Within r2SCAN+U, Rb2NpO2Br4 in C2/m is found to have an electrons per atom (filled shells, O 2p) of 4.3, a band centre from the valence band top (filled shells, O 2p) of -3.02 eV, an electrons per atom (filled shells, Br 4p) of 5.5 and a band centre from the valence band top (filled shells, Br 4p) of -0.86 eV.

Within r2SCAN, Y3Fe3Bi in P63/m is found to have an electrons per atom (filled shells, Bi 6p) of 3.8 and a band centre from the Fermi level (filled shells, Bi 6p) of -2.71 eV.

Within r2SCAN+rVV10, RbGeH in P21/m is found to have an electrons per atom (filled shells, Rb 4p) of 6.0, a band centre from the valence band top (filled shells, Rb 4p) of -12.20 eV, an electrons per atom (filled shells, Ge 4s) of 1.5, a band centre from the valence band top (filled shells, Ge 4s) of -7.68 eV, an electrons per atom (filled shells, Ge 4p) of 3.0 and a band centre from the valence band top (filled shells, Ge 4p) of -2.23 eV.

Within r2SCAN, ZrRhZnIn in F-43m is found to have an electrons per atom (filled shells, In 5s) of 1.2, a band centre from the Fermi level (filled shells, In 5s) of -6.64 eV, an electrons per atom (filled shells, In 5p) of 2.7 and a band centre from the Fermi level (filled shells, In 5p) of -3.09 eV.